Within r2SCAN+rVV10, NbMo5 (#65) is found to have a shear modulus of 117 GPa and a Young's modulus of 306 GPa. Within r2SCAN+rVV10, CaMgZnP2 (P3m1) is found to have a shear modulus of 49 GPa and a Young's modulus of 119 GPa. YSi3 (#139) was studied in r²SCAN, where its shear modulus equals 54 GPa and its Young's modulus equals 136 GPa. Within r2SCAN+rVV10, ordered Sn0.125Ge0.875Te (#160) is found to have a shear modulus of 27 GPa and a Young's modulus of 64 GPa. K2NaMnO4 (#70) was studied in r2SCAN+U, where its shear modulus equals 23 GPa and its Young's modulus equals 60 GPa. Within r²SCAN, TaNi5Zn2 (#139) is found to have a shear modulus of 94 GPa and a Young's modulus of 243 GPa. indium bismuthide (#216) was studied in r2SCAN+rVV10, where its shear modulus equals 16 GPa and its Young's modulus equals 43 GPa. ZnMnF6 (#148) was studied in r2SCAN+U, where its shear modulus equals 34 GPa and its Young's modulus equals 78 GPa. Mg4VO5 (#12) was studied in r2SCAN+U, where its shear modulus equals 129 GPa and its Young's modulus equals 310 GPa. Ti5Te4 (#87) was studied in r²SCAN, where its shear modulus equals 28 GPa and its Young's modulus equals 69 GPa. TiV4W (#216) was studied in r²SCAN, where its shear modulus equals 34 GPa and its Young's modulus equals 98 GPa. Within r2SCAN+U, Mn5Fe4O12 (#2) is found to have a shear modulus of 59 GPa and a Young's modulus of 157 GPa. YHf4N4 (#87) was studied in r²SCAN, where its shear modulus equals 137 GPa and its Young's modulus equals 339 GPa. BaPtBi (#187) was studied in r²SCAN, where its shear modulus equals 19 GPa and its Young's modulus equals 51 GPa. Within r2SCAN+rVV10, BiNiTe (#198) is found to have a shear modulus of 46 GPa and a Young's modulus of 117 GPa. In experiments on Li3PS4 (amorphous), the Young's modulus is 17 GPa (75Li2S-25P2S5 glass, approximate, compression stress-strain curve). lithium thiophosphate (#31) was studied in r2SCAN+rVV10, where its shear modulus equals 14 GPa and its Young's modulus equals 38 GPa. LiYPtSn (#216) was studied in r2SCAN+rVV10, where its shear modulus equals 58 GPa and its Young's modulus equals 146 GPa. Nb3AlC2 (P63/mmc) was studied in r²SCAN, where its shear modulus equals 148 GPa and its Young's modulus equals 361 GPa. Within r²SCAN, Ca4ZrN4 (#2) is found to have a shear modulus of 44 GPa and a Young's modulus of 113 GPa. Within r²SCAN, Ba2ThO4 (#55) is found to have a shear modulus of 39 GPa and a Young's modulus of 102 GPa. Within r2SCAN+rVV10, Re3N (#187) is found to have a shear modulus of 227 GPa and a Young's modulus of 579 GPa. Within r²SCAN, NiAsO3 (#162) is found to have a shear modulus of 49 GPa and a Young's modulus of 126 GPa. Within r²SCAN, Ni4SiB (#11) is found to have a shear modulus of 70 GPa and a Young's modulus of 191 GPa. Within r2SCAN+rVV10, Li5Sr2Al5 (#47) is found to have a shear modulus of 31 GPa and a Young's modulus of 72 GPa.